Calculated properties

The reaction [C4H7O2]* + Mo(CO)6 → [C4H7O2]Mo(CO)5* + CO at a full inhibitor layer of butanoic acid (bound by nPrCOOH + OH* → C4H7O2* + H2O; 4.5 per nm²) on a-Al<sub>2</sub>O<sub>3</sub> (7.2 OH/nm²) (1.11 nm² cell, gas at 10 Pa) was studied in transition-state theory on rev-vdW-DF2//r²SCAN+rVV10 (remark: not checked against measurements; one patch of a glass that a learned potential made; the slab has a lower form; with estimated vibrations), where its Arrhenius E<sub>a</sub> of the reaction from the adsorbed state at 250 °C equals 1.66 eV, its log10 of the first-order rate constant for reaction of the adsorbed species, in s⁻¹, at 250 °C equals -3.7, its common logarithm of the rate coefficient for the reverse process (per second) at 250 °C equals 10.0 and its log10 of the reactive sticking probability at 250 °C equals -17.2.